* AlAsF6 in R-3, no. 148: r2SCAN+rVV10 formation energy per atom -2.92 eV atom⁻¹
* Bi2S2Te in Pnma, no. 62: r2SCAN+rVV10 formation energy per atom -0.37 eV atom⁻¹
* K2Po4Zn3 in P-4m2, no. 115, spin polarisation off: r2SCAN formation energy per atom -0.56 eV atom⁻¹
* Ga5C in C2/m: r2SCAN formation energy per atom 0.03 eV atom⁻¹
* CrHfNSe2 in C2/m, no. 12: r2SCAN+rVV10 formation energy per atom -1.34 eV atom⁻¹
* Eu3Cu2Se4 in C2/m: r2SCAN formation energy per atom -1.54 eV atom⁻¹
* BGeMn3Nb3Si in P-6, no. 174: r2SCAN formation energy per atom -0.49 eV atom⁻¹
* Bi2SO5 in P-1: r2SCAN+rVV10 formation energy per atom -1.48 eV atom⁻¹
* MnSb2Se5 in P-1: r2SCAN+rVV10 formation energy per atom -0.41 eV atom⁻¹
* As8Ba11Fe6O38 in R-3m, no. 166: r2SCAN+U formation energy per atom -2.26 eV atom⁻¹
* Br6GeHgMo in C2/m, no. 12: r2SCAN+rVV10 formation energy per atom -0.62 eV atom⁻¹
* lithium oxide (Li4O) in I4_1/amd, no. 141: r2SCAN formation energy per atom -1.01 eV atom⁻¹
* tetragonal CsN3 in I4/mcm, no. 140: r2SCAN formation energy per atom -0.19 eV atom⁻¹ [measured: formation enthalpy = -0.0257 eV/atom]
* MnFeO3 in C2/m: r2SCAN+U formation energy per atom -1.80 eV atom⁻¹
* ordered Na2CdSn0.5Si0.5S4 in P1, no. 1: r2SCAN+rVV10 formation energy per atom -1.00 eV atom⁻¹
* calcium nickel gold arsenide (CaNiAu5As3) in Cmc2_1, no. 36: r2SCAN formation energy per atom -0.22 eV atom⁻¹
* B3C2MgN in C2/c, no. 15: r2SCAN formation energy per atom -0.48 eV atom⁻¹
* nickel palladium boride (Ni2Pd6B) in Pmmm, no. 47: PBEsol formation energy per atom -0.10 eV atom⁻¹
* Nb4Cr3Cu3 intermetallic in P-3m1, no. 164: r2SCAN formation energy per atom 0.07 eV atom⁻¹
* Co2CuGa4 intermetallic in P4/mmm, no. 123: r2SCAN formation energy per atom -0.14 eV atom⁻¹
* rubidium strontium beryllium hydride (Rb2SrBeH6) in P2_1, no. 4: r2SCAN formation energy per atom -0.41 eV atom⁻¹
* indium tungsten oxide (In3WO6) in P2/m, no. 10: r2SCAN formation energy per atom -1.84 eV atom⁻¹
* niobium cobalt phosphide (NbCo3P2) in Amm2, no. 38: r2SCAN+rVV10 formation energy per atom -0.71 eV atom⁻¹
* Lu2NiO4 in P21/c: r2SCAN+U formation energy per atom -3.11 eV atom⁻¹